Calculations on Pt_Si in cubic C₂N₄Si (Pn3̄m) (1 in 8) with SevenNet-0 (machine-learned potential) yield a ΔE_sub of 6.49 eV.

With HSE06+D3(BJ), we obtain for Al_Ga (site 4 of 5) in monoclinic Ga₅In₃S₂Se₆ (Pm) (1 in 10) (remark: doubtful: it includes the strain energy of another functional's geometry) a ΔE_sub of -0.38 eV.

With rVV10, we obtain for Sb substituting for Se in CrSeI (P21/m) (1 in 8) a ΔE_sub of 1.84 eV.

Calculations on Mn substituting for Mo (site 1 of 2) in Ta4NbMo2C7 (Cm) (1 in 6) with DFT (r2SCAN) yield a ΔE_sub of 0.17 eV.